DFT results

| Compound | Space group | Theory | Result |
|---|---|---|---|
| BaGaPt2Sn | P4/nmm | r²SCAN | unscreened plasma energy of free electrons 3.96 eV; least unscreened plasma energy over polarisations 2.83 eV; lowest plasmon 11.72 eV; plasmonic quality −ε1/ε2 at 633 nm 0.51; sunlight absorbed by an opaque piece 38 %; daylight through a 10 nm film 34 % |
| NbRu | P4/mmm | r²SCAN | unscreened plasma energy of free electrons 7.17 eV; lowest plasmon 10.47 eV; sunlight absorbed by an opaque piece 37 %; daylight through a 10 nm film 13 %; width of hyperbolic range 0.00 eV; mean interband ε2 from 800 to 2500 nm 24 |
| LaMg2Cu2 | I4/mmm | r²SCAN | unscreened plasma energy of free electrons 5.40 eV; least unscreened plasma energy over polarisations 5.35 eV; lowest plasmon 11.11 eV; plasmonic quality −ε1/ε2 at 633 nm 0.91; sunlight absorbed by an opaque piece 29 %; daylight through a 10 nm film 35 % |
| Mn3RhSc2Si4 | P-4m2 | r²SCAN | unscreened plasma energy of free electrons 2.60 eV; lowest plasmon 18.64 eV; sunlight absorbed by an opaque piece 46 %; daylight through a 10 nm film 25 %; width of hyperbolic range 0.00 eV; mean interband ε2 from 800 to 2500 nm 37 |
| AlAuBi | P4/nmm | r²SCAN | unscreened plasma energy of free electrons 7.05 eV; least unscreened plasma energy over polarisations 6.29 eV; lowest plasmon 11.47 eV; plasmonic quality −ε1/ε2 at 633 nm 0.58; sunlight absorbed by an opaque piece 26 %; daylight through a 10 nm film 16 % |
| Al4Au3La2Rh | P-4m2 | r²SCAN | unscreened plasma energy of free electrons 4.16 eV; least unscreened plasma energy over polarisations 2.49 eV; lowest plasmon 12.48 eV; plasmonic quality −ε1/ε2 at 633 nm 0.26; sunlight absorbed by an opaque piece 39 %; daylight through a 10 nm film 31 % |
| HfPd5Sn | P4/mmm | r²SCAN | unscreened plasma energy of free electrons 2.87 eV; least unscreened plasma energy over polarisations 2.76 eV; lowest plasmon 9.79 eV; sunlight absorbed by an opaque piece 42 %; daylight through a 10 nm film 13 %; width of hyperbolic range 0.00 eV |
| Au2GaZn | C2/c | r²SCAN | unscreened plasma energy of free electrons 6.96 eV; least unscreened plasma energy over polarisations 6.72 eV; lowest plasmon 10.92 eV; plasmonic quality −ε1/ε2 at 633 nm 1.0; sunlight absorbed by an opaque piece 21 %; daylight through a 10 nm film 17 % |
| AgGa2Mg3Y3 | P-62m | r²SCAN | unscreened plasma energy of free electrons 3.10 eV; least unscreened plasma energy over polarisations 1.99 eV; lowest plasmon 12.40 eV; plasmonic quality −ε1/ε2 at 633 nm 0.11; sunlight absorbed by an opaque piece 41 %; daylight through a 10 nm film 21 % |
| SeSiZr | P4/nmm | r²SCAN | unscreened plasma energy of free electrons 2.24 eV; least unscreened plasma energy over polarisations 1.17 eV; lowest plasmon 19.61 eV; sunlight absorbed by an opaque piece 54 %; daylight through a 10 nm film 32 %; width of hyperbolic range 0.00 eV |
| CeRu2Si2 | I4/mmm | r²SCAN | unscreened plasma energy of free electrons 3.29 eV; least unscreened plasma energy over polarisations 2.70 eV; lowest plasmon 16.50 eV; sunlight absorbed by an opaque piece 47 %; daylight through a 10 nm film 24 %; width of hyperbolic range 0.00 eV |
| GaIr6Zn5 | Immm | r²SCAN | unscreened plasma energy of free electrons 7.18 eV; least unscreened plasma energy over polarisations 6.96 eV; lowest plasmon 20.13 eV; plasmonic quality −ε1/ε2 at 633 nm 0.06; sunlight absorbed by an opaque piece 34 %; daylight through a 10 nm film 41 % |
| AgCu2Ga8 | C2/m | r²SCAN | unscreened plasma energy of free electrons 6.15 eV; least unscreened plasma energy over polarisations 5.82 eV; lowest plasmon 13.30 eV; plasmonic quality −ε1/ε2 at 633 nm 0.94; sunlight absorbed by an opaque piece 19 %; daylight through a 10 nm film 12 % |
| Ca3In7Ni4 | C2/m | r²SCAN | unscreened plasma energy of free electrons 3.68 eV; least unscreened plasma energy over polarisations 2.94 eV; lowest plasmon 11.80 eV; plasmonic quality −ε1/ε2 at 633 nm 0.49; sunlight absorbed by an opaque piece 35 %; daylight through a 10 nm film 27 % |
| In4PdZr3 | P4/mmm | r²SCAN | unscreened plasma energy of free electrons 4.22 eV; least unscreened plasma energy over polarisations 3.59 eV; lowest plasmon 14.10 eV; sunlight absorbed by an opaque piece 45 %; daylight through a 10 nm film 28 %; width of hyperbolic range 0.00 eV |
| ScSr3Zn4 | P4/mmm | r²SCAN | unscreened plasma energy of free electrons 3.72 eV; least unscreened plasma energy over polarisations 1.84 eV; lowest plasmon 11.01 eV; plasmonic quality −ε1/ε2 at 633 nm 0.42; sunlight absorbed by an opaque piece 36 %; daylight through a 10 nm film 38 % |
| Ta2VW3 | P4/mmm | r²SCAN | unscreened plasma energy of free electrons 7.35 eV; least unscreened plasma energy over polarisations 6.74 eV; lowest plasmon 15.10 eV; plasmonic quality −ε1/ε2 at 633 nm 0.09; sunlight absorbed by an opaque piece 35 %; daylight through a 10 nm film 22 % |
| CaSb2Zr | R-3m | r2SCAN+rVV10 | unscreened plasma energy of free electrons 2.64 eV; least unscreened plasma energy over polarisations 2.17 eV; lowest plasmon 15.19 eV; sunlight absorbed by an opaque piece 57 %; daylight through a 10 nm film 50 %; width of hyperbolic range 0.00 eV |
| CaCoGe2 | Cmcm | r²SCAN | unscreened plasma energy of free electrons 4.04 eV; least unscreened plasma energy over polarisations 3.10 eV; lowest plasmon 16.19 eV; sunlight absorbed by an opaque piece 48 %; daylight through a 10 nm film 35 %; width of hyperbolic range 0.00 eV |
| BaIrO3 | P63mc | r²SCAN | unscreened plasma energy of free electrons 2.75 eV; least unscreened plasma energy over polarisations 0.82 eV; lowest plasmon 1.89 eV; interband onset 3.57 eV; width of clear window above plasmon 1.68 eV; sunlight absorbed by an opaque piece 73 % |
| InY2Zn6 | P-3m1 | r²SCAN | unscreened plasma energy of free electrons 4.81 eV; least unscreened plasma energy over polarisations 4.69 eV; lowest plasmon 12.96 eV; plasmonic quality −ε1/ε2 at 633 nm 0.39; sunlight absorbed by an opaque piece 34 %; daylight through a 10 nm film 26 % |
| B2N3Ni2Y3 | I4/mmm | r²SCAN | unscreened plasma energy of free electrons 3.61 eV; least unscreened plasma energy over polarisations 2.39 eV; lowest plasmon 14.27 eV; sunlight absorbed by an opaque piece 60 %; daylight through a 10 nm film 51 %; width of hyperbolic range 0.00 eV |
| Hf6ZrAl | Amm2 | r²SCAN | unscreened plasma energy of free electrons 3.07 eV; least unscreened plasma energy over polarisations 2.51 eV; lowest plasmon 16.58 eV; plasmonic quality −ε1/ε2 at 633 nm 0.27; sunlight absorbed by an opaque piece 38 %; daylight through a 10 nm film 23 % |
| Al2RhV2 | I4/mmm | r²SCAN | unscreened plasma energy of free electrons 4.02 eV; least unscreened plasma energy over polarisations 2.73 eV; lowest plasmon 18.84 eV; sunlight absorbed by an opaque piece 48 %; daylight through a 10 nm film 24 %; width of hyperbolic range 0.00 eV |